Computed values

ordered ZnSe₀.₅Te₀.₅ (No. 160), biaxially strained by -2.4% in the (0001) plane; DFT-PBEsol (remark: doubtful); average in-plane normal stress (+ tensile, − compressive) -2.964 GPa
Pt₄YB (No. 191); DFT-PBEsol; cell volume per atom 16 A^3/atom
BiSbS₃ (No. 160); PBE+D3(BJ); crystal density 5.792 g cm⁻³; average nearest-neighbor distance 2.734 angstrom; lattice parameter a 3.945 angstrom; unit cell dimension c 27.25 angstrom; average distance from the S site to the atoms in its nearest-neighbour shell 2.807 angstrom
Sn2SiGeO8 (Immm), -2.25% biaxial strain in the (001) plane; DFT-PBEsol; direction-averaged hole mass mh (harmonic mean) 1.359 m_e; E_strain 24.16 meV/atom; average in-plane normal stress (+ tensile, − compressive) -16.95 GPa